Simulation summary

At the PBEsol on r²SCAN geometries level, a single Rh impurity atom in glassy SiOₓ with x = 1.75 (q = +3, E$_{F}$ = E$_{g}$/2 above the VBM, average of the lowest-energy sites of all cells) (remark: not checked against measurements; the glass is a bond-switching model; charge or spin leaves the guest in some cells; an electronic state is unsure) shows a solution energy relative to bulk Rh of 9.51 eV and an E$_{sol}$ vs. isolated Rh atom of 2.83 eV. According to RPBE, B in an interstitial position (B$_\text{i}$) in Fe [Im$\bar{3}$m, #229] (ferromagnetic, lowest-energy site, B coordinated by 6 Fe, α-rhombohedral B reference) (remark: this method missed its lab check on heats of solution) has a solution energy E$_{sol}$ excluding zero-point energy of 0.72 eV. According to r²SCAN+rVV10 on rescaled r²SCAN geometries, interstitial Br in Mo3Si [Pm-3n] (most stable site, Br next to 1 Si and 3 Mo, host Si displaced off the lattice sites, Br taken from HBr with release of H2) (remark: not checked against measurements; the small cell strains the interstitial, raising its energy) has a solution energy E$_{sol}$ excluding zero-point energy of 10.51 eV and a ΔE$_{sol}$ (with r2SCAN ZPE correction) of 10.53 eV. According to RPBE on rescaled r²SCAN geometries, one C atom captured by the N monovacancy in Ta$_{4}$N$_{5}$ [I4/m, #87] (the lowest of the inequivalent N sites, C coordinated by 5 Ta, vacancy formation included, C supplied by CH$_{4}$ releasing H$_{2}$, removed N to the pure element) (remark: not checked against measurements) has a solution energy E$_{sol}$ excluding zero-point energy of 2.31 eV and a ΔE$_{sol}$ (with r2SCAN ZPE correction) of 1.79 eV. At the optB86b-vdW on r²SCAN geometries level, Re in an interstitial position (Re$_\text{i}$) in TiB$_{2}$ [P6/mmm, #191] (remark: not checked against measurements; may not be converged with the cell's size; it pushes an atom of B off its site) shows a solution energy of Re relative to bulk Re of 12.72 eV. According to RPBE on r²SCAN geometries, Au on Al's site in ScAl [Pm-3m] (remark: not checked against measurements) has an Au impurity formation energy, referenced to bulk Au and bulk Al of -0.48 eV. At the RPBE on r²SCAN geometries level, substitutional Re on the Si site (Re$_\text{Si}$) in ZrSi$_{2}$ [Cmcm, #63] (energetically preferred site among the inequivalent ones) (remark: not checked against measurements) shows a Re impurity formation energy, referenced to bulk Re and bulk Si of 2.14 eV. According to RPBE on r²SCAN geometries, substitutional Zn on the C site (Zn$_\text{C}$) in V$_{2}$AlC [P6$_{3}$/mmc, #194] (remark: not checked against measurements) has a solution energy of Zn relative to bulk Zn and diamond of 5.72 eV.